DFT results

Compound, Case, Method, Remark, Result
"amorphous mixed oxide of indium, gallium and zinc in the atomic proportions 5:1:3", "In atom (bonded to 5 O and 1 H; to 6 O without the defect; 2.06 Å from the defect) at an O vacancy holding two H (charge 0; as two H on metals; the missing O was bonded to 2 In and 1 Zn; nearest metals In at 2.1 Å, In at 2.1 Å, Zn at 2.2 Å, In at 3.2 Å and Zn at 3.2 Å)", HSE06 on r2SCAN geometries, "such values missed their lab check, which had only other elements; a learned potential made the glass", quadrupole coupling C_Q of ¹¹⁵In -169 MHz
"amorphous mixed oxide of indium, gallium and zinc in the atomic proportions 2:1:1", "In atom (bonded to 5 O; 3.14 Å from the defect) at interstitial H (charge -1; as a hydroxyl; nearest metals Ga at 2.4 Å, Zn at 2.6 Å, Ga at 2.6 Å, Ga at 2.6 Å and In at 2.9 Å)", HSE06 on r2SCAN geometries, "such values missed their lab check, which had only other elements; a learned potential made the glass; the structure isn't a minimum in HSE06; metals trap two of the electrons, and in HSE06 such forms are almost never as stable as charge +1; includes a lasting rearrangement of the glass", quadrupole coupling C_Q of ¹¹⁵In -162 MHz
amorphous In2O3, "In atom (bonded to 5 O; 3.18 Å from the defect) at an O vacancy (charge +2; the missing O was bonded to 3 In; nearest metals In at 2.2 Å, In at 2.4 Å, In at 2.6 Å, In at 3.2 Å and In at 3.6 Å)", LAK on r2SCAN geometries, "such values missed their lab check, which had only other elements; a learned potential made the glass", quadrupole coupling C_Q of ¹¹⁵In 268 MHz
amorphous InGaZnO4 (cooled at 3 K/ps), "In atom (bonded to 5 O; to 6 O without the defect; 2.42 Å from the defect) at an O vacancy (charge +2; the missing O was bonded to 2 In, 1 Ga and 1 Zn; nearest metals Zn at 2.0 Å, In at 2.4 Å, Ga at 2.6 Å, In at 2.8 Å and Zn at 3.2 Å)", HSE06 on r2SCAN geometries, "such values missed their lab check, which had only other elements; a learned potential made the glass", quadrupole coupling C_Q of ¹¹⁵In 275 MHz
"amorphous mixed oxide of indium, gallium and zinc in the atomic proportions 4:2:3", "In atom (bonded to 5 O at 2.08 to 2.24 Å), sample 3, generated by quenching, no defect introduced", r2SCAN with semicore states, "such values missed their lab check, which had only other elements; a learned potential made the glass", quadrupole coupling C_Q of ¹¹⁵In 352 MHz
amorphous In-Ga-Zn oxide (In:Ga:Zn = 2:1:2), "In atom (bonded to 5 O; 2.50 Å from the defect) at interstitial H (charge +1; as a hydroxyl; nearest metals Zn at 2.4 Å, In at 2.5 Å, Ga at 2.5 Å, Ga at 2.5 Å and Zn at 2.6 Å)", HSE06 on r2SCAN geometries, "such values missed their lab check, which had only other elements; a learned potential made the glass", quadrupole coupling C_Q of ¹¹⁵In 357 MHz
amorphous In-Ga-Zn oxide (In:Ga:Zn = 2:2:1), "In atom (bonded to 6 O; to 5 O without the defect; 3.72 Å from the defect) at interstitial H (charge -1; as H on metal; nearest metals In at 1.7 Å, Ga at 2.5 Å, Ga at 2.6 Å, Ga at 3.3 Å and Ga at 3.3 Å)", LAK on r2SCAN geometries, "such values missed their lab check, which had only other elements; a learned potential made the glass; the structure isn't a minimum in HSE06; usually not the lowest form at this charge", quadrupole coupling C_Q of ¹¹⁵In 115 MHz
"amorphous mixed oxide of indium, gallium and zinc in the atomic proportions 3:1:2", "In atom (bonded to 5 O; 3.83 Å from the defect) at an O vacancy (charge +2; the missing O was bonded to 3 In and 1 Zn; nearest metals In at 2.4 Å, In at 2.5 Å, In at 2.6 Å, Zn at 2.8 Å and In at 3.5 Å)", DFT (r2SCAN), "such values missed their lab check, which had only other elements; a learned potential made the glass", quadrupole coupling C_Q of ¹¹⁵In -357 MHz; field-gradient asymmetry η 0.87
amorphous InGaO_x (In/Ga = 3/1), "In atom (bonded to 6 O; 3.97 Å from the defect) at interstitial H (charge -1; as H on metal; nearest metals In at 1.8 Å, In at 1.9 Å, Ga at 2.8 Å, Ga at 3.0 Å and Ga at 3.7 Å)", HSE06 on r2SCAN geometries, "such values missed their lab check, which had only other elements; a learned potential made the glass; usually not the lowest form at this charge", quadrupole coupling C_Q of ¹¹⁵In -149 MHz
amorphous In-Ga oxide (In:Ga = 2:1), "In atom (bonded to 5 O at 2.03 to 2.45 Å), defect-free, quenched sample 1", HSE06 on r2SCAN geometries, "such values missed their lab check, which had only other elements; a learned potential made the glass", quadrupole coupling C_Q of ¹¹⁵In 193 MHz
amorphous InZnO_x (In/Zn = 1/1), "In atom (bonded to 6 O; 3.90 Å from the defect) at an O vacancy holding one H (charge -1; as H on metal; the missing O was bonded to 4 In; nearest metals In at 1.9 Å, In at 2.1 Å, In at 2.3 Å, In at 2.6 Å and Zn at 3.1 Å)", LAK on r2SCAN geometries, "such values missed their lab check, which had only other elements; a learned potential made the glass; it may ionize in a larger cell; metals trap two of the electrons, and in HSE06 such forms are almost never as stable as charge +1; the sign means little, as η is near 1", quadrupole coupling C_Q of ¹¹⁵In 143 MHz
amorphous In-Ga-Zn oxide (In:Ga:Zn = 10:1:1), "In atom (bonded to 6 O; 3.86 Å from the defect) at an O vacancy (charge +2; the missing O was bonded to 3 In; nearest metals In at 1.7 Å, In at 2.3 Å, In at 2.4 Å, In at 3.1 Å and In at 3.3 Å)", DFT (r2SCAN), "such values missed their lab check, which had only other elements; a learned potential made the glass; includes a lasting rearrangement of the glass; the sign means little, as η is near 1", quadrupole coupling C_Q of ¹¹⁵In -172 MHz; field-gradient asymmetry η 0.99
amorphous In-Ga-Zn oxide (In:Ga:Zn = 2:1:3), "In atom (bonded to 6 O at 2.12 to 2.35 Å), defect-free, quenched sample 1", DFT (r2SCAN), "such values missed their lab check, which had only other elements; a learned potential made the glass", quadrupole coupling C_Q of ¹¹⁵In 226 MHz; field-gradient asymmetry η 0.80
amorphous In-Ga-Zn oxide (In:Ga:Zn = 3:1:1), "In atom (bonded to 5 O at 2.05 to 2.29 Å), defect-free, quenched sample 1", r2SCAN with semicore states, "such values missed their lab check, which had only other elements; a learned potential made the glass", quadrupole coupling C_Q of ¹¹⁵In 153 MHz
"amorphous mixed oxide of indium, gallium and zinc in the atomic proportions 4:1:1", "In atom (bonded to 5 O; 3.67 Å from the defect) at an O vacancy holding two H (charge +2; as one H on metal and a hydroxyl; the missing O was bonded to 4 In; nearest metals In at 2.1 Å, In at 2.2 Å, In at 2.3 Å, In at 2.7 Å and In at 3.6 Å)", LAK on r2SCAN geometries, "such values missed their lab check, which had only other elements; a learned potential made the glass; includes a lasting rearrangement of the glass", quadrupole coupling C_Q of ¹¹⁵In -185 MHz
"amorphous mixed oxide of indium, gallium and zinc in the atomic proportions 1:1:4", "In atom (bonded to 6 O at 2.15 to 2.32 Å), sample 1, generated by quenching, no defect introduced", LAK on r2SCAN geometries, "such values missed their lab check, which had only other elements; a learned potential made the glass", quadrupole coupling C_Q of ¹¹⁵In 142 MHz